{"formula": "α-cristobalite SiO2(101) slab bearing 4.9 single silanols (≡Si-OH) per square nanometer of surface", "case": "band of the Si-O stretch of OH bonded to Si (mixed with the motion of the slab's own bonds; the higher in wavenumber of 2 such; 2 modes per cell) at the reacting site after the step O-Hf(C5H5)(OH)2* + H2O → O-Hf(OH)3* + CpH (earlier: HfCp(NMe2)3 binds at O-H and loses NMe2 as HNMe2, then H2O replaces the grafted group's NMe2 with OH, releasing HNMe2 (twice)), 1.6 nm² cell", "xc": "r2SCAN+rVV10", "remark": "such values missed their lab check in r2SCAN+rVV10; the product may have lower forms", "intensity-weighted harmonic frequency ΣI_iω_i/ΣI_i [cm-1]": 967, "harmonic wavenumber after deuteration (H → D) [cm-1]": 951}
{"formula": "wurtzite GaN", "sg": "P63mc", "case": "Na on Ga's site, charge -2, C3v symmetry, local vibrational mode: the 3rd highest of 7, mostly of atoms other than the defect's Na, 2-fold degenerate", "xc": "DFT-r2SCAN", "remark": "may lie within the host's longitudinal optical band", "vibrational frequency in the harmonic approximation [cm-1]": 766}
{"formula": "amorphous HfO2 with a surface OH density of 6.7 nm⁻²", "case": "band of the antisymmetric Hf-O stretch of O bonded to two Hf (one mode per cell) at the reacting site before the step O-HfCl3* + H2O → O-HfCl2(OH)* + HCl (earlier: HfCl4 binds at O-H and loses Cl as HCl), 1.2 nm² cell", "xc": "DFT-PBEsol", "remark": "such values missed their lab check in r2SCAN+rVV10; one small patch, and a learned potential made the glass", "vibrational frequency in the harmonic approximation [cm-1]": 788}
{"formula": "otherwise clean Si(001)-2×1", "case": "loss peak (mostly the Si-H stretch of SiH bonded to three Si) in the infrared difference spectrum (after less before, reacting groups only, field normal to the surface, 20 cm-1 line width) of the step Br* + H* → HBr(g) (at the two atoms of one dimer (Si-Br and Si-H)), 2.4 nm² cell", "xc": "r2SCAN+rVV10", "remark": "the product may have lower forms", "vibrational frequency in the harmonic approximation [cm-1]": 2175}
{"formula": "bare Ru(0001)", "case": "band of the skeletal bend at Co bonded to six C and three Ru (mixed with the skeletal bend at Ru bonded to C, O and 9 Ru; one mode per cell) at the reacting site after the step CoCp(CO)2 → Co(C5H5)(CO)* + CO*, 1.0 nm² cell", "xc": "DFT-PBEsol", "remark": "such values missed their lab check in r2SCAN+rVV10; the product may have lower forms", "vibrational frequency in the harmonic approximation [cm-1]": 461}
{"formula": "β-Si3N4(0001) with 6.0 NH2 and 6.0 NH per nm²", "case": "band of the bend of SiH bonded to two Cl and N (mixed with the symmetric Si-N stretch of NH bonded to two Si; skeletal bend at SiH bonded to two Cl and N; the lower in wavenumber of 2 such; one mode per cell) at the reacting site after the step N-H* + SiHCl3 → N-SiHCl2* + HCl, 1.5 nm² cell", "xc": "DFT-PBEsol", "remark": "such values missed their lab check in r2SCAN+rVV10; the product may have lower forms", "vibrational frequency in the harmonic approximation [cm-1]": 783}
{"formula": "bare Mo(110)", "case": "band of the antisymmetric deformation of CH3 bonded to C (one mode per cell) at the reacting site before the step Et* + H* → C2H6 (earlier: C2H6 dissociates at a bond to H), 1.1 nm² cell", "xc": "rev-vdW-DF2", "remark": "such values missed their lab check in r2SCAN+rVV10", "vibrational frequency in the harmonic approximation [cm-1]": 1301}